Calculated properties

Q: What does HSE give for Zn on Si's site in beta-Si3N4 (P63/m) (charge 0, spin 1, about Cs symmetry, nucleus: N with 2 Si at 1.66 to 1.67 Å and 1 Zn at 1.89 Å, 3.17 Å from the atom with the most spin, mean of 2 alike)?
A: The ¹⁴N isotropic hyperfine coupling constant is 1.61 MHz, the ¹⁴N anisotropic hyperfine constant b (A∥ = a + 2b) is 1.02 MHz, the e²Qq/h (¹⁴N) is -1.53 MHz, the electric field gradient asymmetry parameter is 0.14, the integrated spin magnetization in the atom's Voronoi volume is 0.045 electrons and the PAW-sphere s spin population of the atom is 0.002 electrons.

Task: estimate the r²SCAN on HSE06 geometries result for an Al monovacancy next to a B atom occupying an Al lattice site in aluminum nitride (charge 0, spin 3/2, about C1 symmetry, nucleus: N with 3 Al at 1.86 to 1.88 Å, 3.76 Å from the atom with the most spin) (remark: in a test radical the isotropic part was over 25% off the all-electron value).
Answer: ¹⁴N isotropic hyperfine coupling constant 15.8 MHz and ¹⁴N anisotropic hyperfine constant b (A∥ = a + 2b) 10.2 MHz

Task: estimate the HSE result for a nitrogen–gallium divacancy in gallium nitride (charge -1, spin 1/2, about C1 symmetry, nucleus: N with 4 Ga at 1.94 to 1.96 Å, 2.97 Å from the atom with the most spin).
Answer: ¹⁴N isotropic hyperfine coupling constant 4.46 MHz, ¹⁴N anisotropic hyperfine constant b (A∥ = a + 2b) 2.03 MHz, e²Qq/h (¹⁴N) 0.05 MHz, integrated spin magnetization in the atom's Voronoi volume 0.035 electrons, PAW-sphere s spin population of the atom 0.002 electrons and Np↑ − Np↓ in the atom's PAW sphere 0.026 electrons